The reaction HfCl4 → HfCl3* + Cl* at a full inhibitor layer of benzoic acid (bound by PhCOOH + OH* → C7H5O2* + H2O; 5.0 per nm²), less one molecule per cell, on amorphous HfO2 with 6.7 OH per nm² (1.19 nm² cell, gas at 10 Pa) was studied in transition-state theory on ωB97M-V//r2SCAN+rVV10 (remark: not checked against measurements; from a constrained structure, not a true saddle; one patch of a glass that a learned potential made; the product can fall back, so it assumes a further step that takes 1 s; the top may be a constrained point on the way into the layer; with estimated vibrations), where its base-10 logarithm of the per-site net rate in s⁻¹ at 150 °C, assuming no competing reactions equals -1.0, its base-10 logarithm of the per-site net rate in s⁻¹ at 250 °C, assuming no competing reactions equals -3.3 and its base-10 logarithm of the per-site net rate in s⁻¹ at 350 °C, assuming no competing reactions equals -4.9.
The reaction Ru(acac)3 → C15H20O6Ru* + H* (by C-H scission; Ru(acac)3 = tris(acetylacetonato)ruthenium) on clean ruthenium (0001) surface (surface cell area 1.57 nm², p = 10 Pa) was studied in transition-state theory on rev-vdW-DF2//r2SCAN+rVV10 (remark: this method missed its lab check on sticking probabilities), where its log k_b (base 10, backward reaction, s⁻¹) at 250 °C equals 5.5 and its log10 of the probability of reaction per gas-surface collision at 250 °C equals 0.0.
The reaction Ru(EtCp)2 → C14H17Ru* + H* (by C-H scission, on the surface's metal atoms; Ru(EtCp)2 = bis(ethylcyclopentadienyl)ruthenium) at a full inhibitor layer of octylphosphonic acid (bound by OctPO3H2 → PC8H18O3* + ½ H2; 5.0 per nm²) on clean (100)-oriented TiN surface (surface cell area 1.78 nm², p = 10 Pa) was studied in transition-state theory on r2SCAN+rVV10 (remark: not checked against measurements; from a constrained structure, not a true saddle; its electronic state is in doubt; the final products' energy is unknown; with estimated vibrations), where its base-10 logarithm of the per-site net rate in s⁻¹ at 150 °C, assuming no competing reactions equals -32.5, its base-10 logarithm of the per-site net rate in s⁻¹ at 250 °C, assuming no competing reactions equals -26.5 and its base-10 logarithm of the per-site net rate in s⁻¹ at 350 °C, assuming no competing reactions equals -22.4.
Within optB88-vdW//r2SCAN+rVV10, the reaction C2H6ClSi* + H2 → C2H7ClSi + H* at a full inhibitor layer of dichlorodimethylsilane (bound by SiMe2Cl2 + H* → SiC2H6Cl* + HCl; 2.8 per nm²) on a-SiO2 with an OH site density of 4.1 sites/nm² (surface cell area 1.45 nm²) (remark: r2SCAN+rVV10 missed its lab check on layers' densities and losses; one patch of a glass that a learned potential made; the slab has a lower form) is found to have a surface reaction barrier starting from the adsorbed state of 2.59 eV, a ΔE_TS (vs. separated reactants) of 2.49 eV, a ΔE_rxn (separated reactants → adsorbed products) of 0.97 eV, a reaction energy including product desorption, relative to the separated reactants of 1.50 eV and an energy required to desorb the gaseous product of 0.53 eV.
The reaction SiH2(NEt2)2 → SiH(NEt2)2* + H* (SiH2(NEt2)2 = bis(diethylamino)silane) at a full inhibitor layer of butanethiol (bound by BuSH → C4H9S* + ½ H2; 6.1 per nm²) on clean tungsten (110) surface (surface cell area 1.48 nm²) was studied in optB88-vdW//r2SCAN+rVV10 (remark: not checked against measurements; from a constrained structure, not a true saddle; the inhibitors move aside, over an unknown barrier), where its ΔE_TS (vs. separated reactants) equals 8.74 eV, its surface reaction barrier starting from the adsorbed state equals 9.40 eV and its shift of the transition-state energy by the inhibitor, inhibited less uninhibited surface, each at its best site equals 12.03 eV.